DFT results

the gas-phase dissociation Ni(CO)3(OH2) → Ni(CO)3 + H2O
functional: ωB97M-V//ωB97X-D3(BJ)
remark: not checked against measurements
bond dissociation energy (BDE) at 0 K: 0.17 eV

the reaction CH3CH(CH3)NCHCHO* + O* → CH3CH(CH3)NCHCO* + OH* on Ni(111)
functional: optB88-vdW//rev-vdW-DF2
remark: not checked against measurements
reaction energy for separately adsorbed reactants and products: -0.05 eV

2H-tungsten diselenide in P63/mmc, #194, Hf replacing W (Hf(W)), in the growth that favours it most, with chemical potentials relative to the elements of -2.79 eV for Hf and 0 eV for W
functional: r2SCAN+rVV10 with HSE06 band edges
remark: a lower state may be missing; the defect may not keep this charge in a larger cell; not checked against measurements
formation energy in the +1 charge state with the Fermi level at the valence band maximum: 1.97 eV

ZnO (P63mc) with Sb on 1.39% of the Zn sites (5.9×10²⁰ cm⁻³), periodic array of neutral dopants, at the undoped r2SCAN lattice, site symmetry 3m, no spin-orbit coupling
functional: DFT (r2SCAN)
remark: not checked against measurements; another form is close in energy, and other methods may prefer it
penetration of the Fermi level into the conduction band of the impurity-free host with as many electrons in a uniform positive background: 0.872 eV